First-principles data

At the r2SCAN + T-matrix and Boltzmann transport level, interstitial Cr in germanium-I (charge +1, 5 unpaired electrons, no free-carrier scattering, 1e20 defects/cm³) (remark: this method missed its lab check on dopants that give free carriers; leaves out scattering by the defect's spin or reorientation) shows a lattice thermal conductivity at 200 K of 54.5 W/(m K), a lattice thermal conductivity at 400 K of 29.9 W/(m K) and a lattice thermal conductivity at 600 K of 20.8 W/(m K). According to HSE06 (partly with r2SCAN force constants) + T-matrix and Boltzmann transport, a Sn atom occupying an As lattice site in zinc blende indium monoarsenide (F$\bar{4}$3m) (charge +1, 2 unpaired electrons, no free-carrier scattering, 1e20 defects/cm³) (remark: the same calculation in r2SCAN missed its lab check on dopants that give free carriers; the defect's scattering is probably a little low; leaves out scattering by the defect's spin or reorientation; rough, as its electronic state depends on the k-points) has a lattice thermal conductivity at 200 K of 17.4 W/(m K), a lattice thermal conductivity at 400 K of 10.1 W/(m K) and a lattice thermal conductivity at 600 K of 7.12 W/(m K). According to r2SCAN + T-matrix and Boltzmann transport, interstitial Mg in wurtzite aluminium nitride (P6$_{3}$mc) (neutral, 1e20 defects/cm³, averaged over directions) (remark: this method missed its lab check) has a lattice thermal conductivity at 200 K of 187 W/(m K), a lattice thermal conductivity at 400 K of 96.1 W/(m K) and a lattice thermal conductivity at 600 K of 69.9 W/(m K). At the HSE06 (partly with r2SCAN force constants) + T-matrix and Boltzmann transport level, a Re atom occupying a Mg lattice site in magnesium monoxide (MgO) (Fm$\bar{3}$m) (charge +2, 3 unpaired electrons, no free-carrier scattering, 1e20 defects/cm³) (remark: the same calculation in r2SCAN missed its lab check on dopants that give free carriers; the defect's scattering is probably a little low; leaves out scattering by the defect's spin or reorientation) shows a lattice thermal conductivity at 200 K of 48.3 W/(m K), a lattice thermal conductivity at 400 K of 28.7 W/(m K) and a lattice thermal conductivity at 600 K of 19.6 W/(m K). At the r2SCAN + T-matrix and Boltzmann transport level, Ce on Zn's site in ZnInGaO4 (R3m) (ordered model, charge +2, no free-carrier scattering, 1e20 defects/cm³, averaged over directions) (remark: this method missed its lab check on dopants that give free carriers; the defect's scattering is probably a little low; the real, disordered material conducts heat much less well) shows a lattice thermal conductivity at 200 K of 20.3 W/(m K), a lattice thermal conductivity at 400 K of 10.8 W/(m K) and a lattice thermal conductivity at 600 K of 7.51 W/(m K). According to r2SCAN + T-matrix and Boltzmann transport, a Br atom occupying an O lattice site in monoclinic gallium sesquioxide (threefold (two octahedral Ga neighbors) O site, charge +1, no free-carrier scattering, 1e20 defects/cm³, averaged over directions) (remark: this method missed its lab check on dopants that give free carriers; the defect's scattering is probably a little low) has a lattice thermal conductivity at 200 K of 23.2 W/(m K), a lattice thermal conductivity at 400 K of 11.5 W/(m K) and a lattice thermal conductivity at 600 K of 7.77 W/(m K). At the r2SCAN + T-matrix and Boltzmann transport level, a Re atom occupying a C lattice site in 4H-carborundum (P6$_{3}$mc) (4H polytype, quasi-cubic (k) C site, charge +1, 2 unpaired electrons, Re relaxed off the site, no free-carrier scattering, 1e20 defects/cm³, averaged over directions) (remark: this method missed its lab check on dopants that give free carriers; the defect's scattering is probably a little low; leaves out scattering by the defect's spin or reorientation) shows a lattice thermal conductivity at 200 K of 148 W/(m K), a lattice thermal conductivity at 400 K of 88.6 W/(m K) and a lattice thermal conductivity at 600 K of 67.5 W/(m K). At the PBEsol (partly with r2SCAN force constants) + T-matrix and Boltzmann transport level, interstitial Al in tetragonal germanium(IV) oxide (charge +3, no free-carrier scattering, 1e20 defects/cm³, averaged over directions) (remark: the same calculation in r2SCAN missed its lab check on dopants that give free carriers; the defect's scattering is probably a little low) shows a lattice thermal conductivity at 200 K of 39.5 W/(m K), a lattice thermal conductivity at 400 K of 21.5 W/(m K) and a lattice thermal conductivity at 600 K of 15.1 W/(m K). According to HSE06 (partly with r2SCAN force constants) + T-matrix and Boltzmann transport, interstitial Na in beta-trisilicon tetranitride (charge +1, no free-carrier scattering, 1e20 defects/cm³, averaged over directions) (remark: the same calculation in r2SCAN missed its lab check on dopants that give free carriers; the defect's scattering is probably a little low; this method makes the pure crystal's conductivity far too high; rough, as an atom is too loosely held to be harmonic) has a lattice thermal conductivity at 200 K of 233 W/(m K), a lattice thermal conductivity at 400 K of 109 W/(m K) and a lattice thermal conductivity at 600 K of 70.0 W/(m K). According to HSE06 (partly with r2SCAN force constants) + T-matrix and Boltzmann transport, a B atom occupying a N lattice site in wurtzite gallium mononitride (charge -1, 1 unpaired electron, no free-carrier scattering, 1e20 defects/cm³, averaged over directions) (remark: the same calculation in r2SCAN missed its lab check on dopants that give free carriers; the defect's scattering is probably a little low; leaves out scattering by the defect's spin or reorientation; the change in the bonds probably reaches beyond the atoms calculated; from a small supercell, whose images affect the defect strongly) has a lattice thermal conductivity at 200 K of 122 W/(m K), a lattice thermal conductivity at 400 K of 77.2 W/(m K) and a lattice thermal conductivity at 600 K of 58.2 W/(m K). At the HSE06 (partly with r2SCAN force constants) + T-matrix and Boltzmann transport level, a Cr atom occupying a Zn lattice site in zincite (zinc monoxide) (charge +2, 2 unpaired electrons, no free-carrier scattering, 1e20 defects/cm³, averaged over directions) (remark: the same calculation in r2SCAN missed its lab check on dopants that give free carriers; the defect's scattering is probably a little low; leaves out scattering by the defect's spin or reorientation) shows a lattice thermal conductivity at 200 K of 63.0 W/(m K), a lattice thermal conductivity at 400 K of 29.6 W/(m K) and a lattice thermal conductivity at 600 K of 18.9 W/(m K). According to HSE06 (partly with r2SCAN force constants) + T-matrix and Boltzmann transport, C on In's site in zinc-blende InP (F-43m) (charge -1, C relaxed off the site, no free-carrier scattering, 1e20 defects/cm³) (remark: the same calculation in r2SCAN missed its lab check on dopants that give free carriers; the defect's scattering is probably a little low; rough, as its electronic state depends on the k-points) has a lattice thermal conductivity at 200 K of 29.0 W/(m K), a lattice thermal conductivity at 400 K of 17.2 W/(m K) and a lattice thermal conductivity at 600 K of 12.6 W/(m K). At the r2SCAN + T-matrix and Boltzmann transport level, a Cu atom occupying a B lattice site in zinc blende boron monophosphide (charge -2, no free-carrier scattering, 1e20 defects/cm³) (remark: this method missed its lab check on dopants that give free carriers) shows a lattice thermal conductivity at 200 K of 252 W/(m K), a lattice thermal conductivity at 400 K of 121 W/(m K) and a lattice thermal conductivity at 600 K of 86.6 W/(m K). At the PBEsol (partly with r2SCAN force constants) + T-matrix and Boltzmann transport level, interstitial C in corundum (aluminum(III) oxide) (charge -2, no free-carrier scattering, 1e20 defects/cm³, averaged over directions) (remark: the same calculation in r2SCAN missed its lab check on dopants that give free carriers; the defect's scattering is probably a little low) shows a lattice thermal conductivity at 200 K of 40.0 W/(m K), a lattice thermal conductivity at 400 K of 19.5 W/(m K) and a lattice thermal conductivity at 600 K of 13.5 W/(m K).